DFT results

Task: estimate the r2SCAN result for interstitial C in La7Pt20B8 (space group I4/mmm).
Answer: single-atom carbon binding energy in the host 0.88 eV, relaxation volume of one C interstitial 5.9 Å3 and net cell magnetic moment change ΔM for one added C atom 0.00 Bohr magnetons

Q: What does r2SCAN give for C_i in Y10Ir3Pd27 (space group I4/m, tetragonal)?
A: The single-atom carbon binding energy in the host is 1.04 eV, the relaxation volume of one C interstitial is 6.3 Å3 and the net cell magnetic moment change ΔM for one added C atom is 3.08 Bohr magnetons.

Q: What does r2SCAN give for C_i in Pd30Zn4As (space group Pmmm, orthorhombic)?
A: The single-atom carbon binding energy in the host is -0.45 eV, the relaxation volume of one C interstitial is 9.3 Å3 and the net cell magnetic moment change ΔM for one added C atom is 5.29 Bohr magnetons.

Task: estimate the r2SCAN result for C_i in CaNi4Sb2 (space group I4/mcm, tetragonal).
Answer: single-atom carbon binding energy in the host -2.22 eV, relaxation volume of one C interstitial 11.5 Å3 and net cell magnetic moment change ΔM for one added C atom 0.00 Bohr magnetons

Task: estimate the r2SCAN result for C_i in Mo3Pd25In4 (space group P4mm, tetragonal).
Answer: single-atom carbon binding energy in the host -0.51 eV, relaxation volume of one C interstitial 6.8 Å3 and net cell magnetic moment change ΔM for one added C atom 0.00 Bohr magnetons

Q: What does r2SCAN give for interstitial C in Tb2MgNi9Ga3B3 (space group R-3m) (remark: in a cell of 36 atoms)?
A: The single-atom carbon binding energy in the host is -2.20 eV and the relaxation volume of one C interstitial is 8.8 Å3.

Q: What does r2SCAN give for C_i in LaNi9Ge2 (space group I4_1/amd, tetragonal)?
A: The single-atom carbon binding energy in the host is -0.13 eV, the relaxation volume of one C interstitial is 7.4 Å3 and the net cell magnetic moment change ΔM for one added C atom is 0.00 Bohr magnetons.

Q: What does r2SCAN give for interstitial C in HfNi4Zn (space group F-43m)?
A: The single-atom carbon binding energy in the host is -1.95 eV, the relaxation volume of one C interstitial is 7.5 Å3 and the net cell magnetic moment change ΔM for one added C atom is 0.00 Bohr magnetons.

Q: What does r2SCAN give for C_i in CaPd3 (space group P6_3/mmc, hexagonal)?
A: The single-atom carbon binding energy in the host is -0.02 eV, the relaxation volume of one C interstitial is 6.7 Å3 and the net cell magnetic moment change ΔM for one added C atom is 0.00 Bohr magnetons.

Q: What does LDA give for C_i in Ti6Pd16Al7 (space group Fm-3m, cubic)?
A: The single-atom carbon binding energy in the host is 1.91 eV, the relaxation volume of one C interstitial is 0.6 Å3 and the net cell magnetic moment change ΔM for one added C atom is 0.00 Bohr magnetons.

Q: What does r2SCAN give for C_i in Ni3Si2 (space group R-3m, rhombohedral)?
A: The single-atom carbon binding energy in the host is -2.66 eV, the relaxation volume of one C interstitial is 13.0 Å3 and the net cell magnetic moment change ΔM for one added C atom is 0.00 Bohr magnetons.

Task: estimate the r2SCAN result for C_i in Ta6Ni16Ga4Ge3 (space group I4/mmm, tetragonal).
Answer: single-atom carbon binding energy in the host 2.01 eV, relaxation volume of one C interstitial 1.2 Å3 and net cell magnetic moment change ΔM for one added C atom 0.00 Bohr magnetons